Calculated properties

compound, space group, case, functional, remark, result
amorphous HfF4, -, "reaction Hf* + 4 F* + 2 CH4(g) → Hf vacancy + HfF2(CH3)2(g) + 2 HF(g) at a top Hf atom (originally bonded to 6 F), 1.39 nm² cell", HSE06-D3(BJ)//r2SCAN+rVV10, r2SCAN+rVV10 missed its lab check on which materials etch; one site of one small amorphous model, overall energy of reaction per atom etched 7.17 eV
supported Ta_6 cluster on bare c-TaN(100) with a distorted substrate, -, "lowest-energy geometry found, no chemical reaction with the support", r2SCAN+rVV10, "this method missed its lab check; rests on an intact structure that is metastable against reacting with the surface; the slab's magnetism may be an artefact; a soft, vacancy-free slab, unlike the real crystal", "energy per atom to break the cluster up completely into isolated adatoms on the surface 1.91 eV; detachment energy of one atom to an isolated adatom 2.95 eV; formation energy per metal atom (reference: bulk metal) 1.30 eV; average binding energy per atom of the supported cluster, free-atom reference (positive = bound) 7.01 eV; energy to split into supported clusters of 4 and 2 atoms 2.86 eV; energy to split into supported clusters of 3 and 3 atoms 4.06 eV"
rhombohedral Pd₁₅P₂, R3̄, r²SCAN geometry, PBEsol + Boltzmann transport with a constant mean free path, not checked against measurements, "Δρ⊥/ρ0 (orbital, averaged over three axes, Bλ = 100 T·nm) 4.1 %; Δρ⊥/ρ0 (orbital, averaged over three axes, Bλ = 1000 T·nm) 83 %; longitudinal orbital magnetoresistance Δρ/ρ at Bℓ = 100 T nm, averaged over three axes 2.3 %; longitudinal orbital magnetoresistance Δρ/ρ at Bℓ = 1000 T nm, averaged over three axes 36 %"
"hydrogenated silicon nitride glass (SiN:H, H atomic fraction 20%) represented by Si₄₄N₆₂H₂₆", -, "reaction Si-N + H2 → Si-H + H-N of one molecule with one Si-N bond, one bond chosen for a low-lying TS, d(Si–N) = 1.88 Å, ∠Si–N–Si = 119° and 129° from this bond, 4 N on the attacked Si, 3 Si on the leaving N", transition-state theory on r2SCAN+rVV10, not checked against measurements; the glass is a bond-switching model; counted from a lower form of the glass; no tunnelling or back reaction, "base-10 logarithm of the per-bond reaction rate in s⁻¹ under equilibrium with the gas phase (p = 1 bar, T = 400 °C) -3.9; base-10 logarithm of the per-bond reaction rate in s⁻¹ under equilibrium with the gas phase (p = 1 bar, T = 900 °C) 0.6"
hydroxylated m-HfO₂(1̄11) with 2.3 terminal and 2.3 bridging OH groups per nm², -, "band of the bend of OH bonded to Hf (mixed with the torsion of OH bonded to Hf; the higher in wavenumber of 2 such; one mode per cell) at the reacting site after the step Mo(CO)6 → Mo(CO)5* + CO, 1.3 nm² surface cell", r2SCAN+rVV10, the product may have lower forms, band composition (share of the assigned motion) 68 %
neutral C atom interacting with a neutral Ta atom in vacuum, -, lowest of the calculated electronic states, scalar-relativistic r2SCAN, -, E_HOMO at R = 0.5 Å -2.55 eV; E_HOMO at R = 0.6 Å -3.57 eV; E_HOMO at R = 0.7 Å -3.72 eV; E_HOMO at R = 0.8 Å -3.91 eV; E_HOMO at R = 0.9 Å -3.26 eV; E_HOMO at R = 1 Å -3.97 eV
rhombohedral yttrium oxyfluoride, -, As substituting for Y (AsY), HSE06, -, minimum As–O interatomic distance in charge state +2 1.68 angstrom; arsenic displacement from the lattice site in the +2 charge state 0.70 angstrom; minimum As–O interatomic distance in charge state 0 1.82 angstrom; arsenic displacement from the lattice site in the 0 charge state 0.40 angstrom; minimum As–O interatomic distance in charge state -2 1.90 angstrom; arsenic displacement from the lattice site in the -2 charge state 0.94 angstrom
"antipolar orthorhombic ZrO₂ (Pbca) with 6.25 cat.% Gd, 3.12 cat.% Ti and charge-compensating oxygen vacancies (1.56% of O sites)", -, "0 GPa, Zr₂₉Gd₂TiO₆₃ quasirandom supercell, single configuration", r2SCAN+rVV10, -, Gd effective coordination number 6.8; mean bond length at Gd sites 2.302 angstrom; Zr effective coordination number 6.7; mean bond length at Zr sites 2.144 angstrom; Ti effective coordination number 5.5; mean bond length at Ti sites 1.965 angstrom
clean Mo(110), -, "ethanethiol adsorbed, surface cell area 1.12 nm²", rev-vdW-DF2//r2SCAN+rVV10, this method missed its lab check on desorption, molecular ΔE_ads (negative for binding) -1.73 eV
zincblende zinc telluride, -, P substituting for Te (PTe), r2SCAN+rVV10, -, Bader charge on P for defect charge state q = -1 -0.89 e
interstitial Cl in amorphous In-Ga-Zn-O with an In:Ga:Zn atomic ratio of 4:1:1, -, "at a site where it rests at charge -1 as a chloride ion, with Cl bonded to Zn at 2.53 Å, In at 2.68 Å, In at 2.71 Å, In at 2.93 Å, Fermi level at the conduction band minimum, against ½Cl2", HISS, a learned potential made the glass; not checked against measurements; one site in one model, E_f (q = -1) -1.64 eV
atomic Si on the Ir(111) surface, -, "1.7 Si atoms/nm², most stable site", rev-vdW-DF2, this method missed its lab check on pure metals, "adsorption energy (Si taken from solid Si, negative if exothermic) -1.36 eV"
Mn substituting for Al at the Σ5 (310)[001] symmetric tilt grain boundary in CsCl-type NiAl, -, 3.86 solute atoms per nm², LDA, -, Mn dopant magnetic moment 3.54 μB
reaction Ti(N(CH3)2)3(NH2)(Cp)* → Ti(N(CH3)2)3Cp(NH)* + H* on N/Ti-terminated TiN(100), -, -, harmonic transition-state theory on optB88-vdW//rev-vdW-DF2, the same calculation in rev-vdW-DF2 missed its lab check on barriers, "decadic logarithm of the forward rate coefficient in s⁻¹ at 200 °C 2.0; decadic logarithm of the forward rate coefficient in s⁻¹ at 300 °C 3.8; decadic logarithm of the forward rate coefficient in s⁻¹ at 400 °C 5.1; 300 °C reverse rate constant per site at unit coverages, log10(k/s⁻¹) 6.2"
gas-phase dissociative electron attachment e⁻ + VO(OiPr)2 → VO(OiPr) + OiPr⁻, -, -, r2SCAN-D4//ωB97X-D3(BJ), not checked against measurements, 0 K thermochemical limit for the reaction 3.05 eV
monoclinic ordered Hf₀.₅Zr₀.₅O₂, Pc, "O–H defect pair (Oᵢ–Hᵢ), polar orthorhombic phase, Hf and Zr in alternate (001) planes, charge 0, spin 1/2, about C1 symmetry, nucleus: O with 2 O at 2.05 to 2.30 Å, 2 Hf at 2.08 to 2.13 Å and 1 Zr at 2.23 Å, part of the defect and with the most spin", DD-PBE0 on HSE06 geometries, this charge is never the stable one, isotropic ¹⁷O hyperfine constant A_iso -50.2 MHz; A_dip(¹⁷O) (A∥ = A_iso + 2A_dip) -89.7 MHz; ¹⁷O quadrupole coupling constant -8.20 MHz; Voronoi spin population of the atom 0.551 electrons